Computed values

At the PBEsol on HSE06 geometries level, a B–Be defect pair (B_Al–Be_Al) in wurtzite AlN (charge 0, spin 1/2, about C1 symmetry, nucleus: Al with 4 N at 1.87 to 1.95 Å, 1.95 Å from the atom with the most spin) shows a quadrupole coupling eQVzz/h of ²⁷Al of 5.02 MHz and a net spin on the atom (in its Voronoi cell) of 0.001 electrons.
At the r2SCAN on HSE06 geometries level, a Zr–H defect pair (Zr_Al–H_i) in alpha-Al2O3 (#167) (charge -2, spin 1, about C3 symmetry, nucleus: Al with 6 O at 1.83 to 2.02 Å, 3.44 Å from the atom with the most spin, mean of 3 alike) shows a quadrupole coupling eQVzz/h of ²⁷Al of -7.48 MHz and a net spin on the atom (in its Voronoi cell) of 0.004 electrons.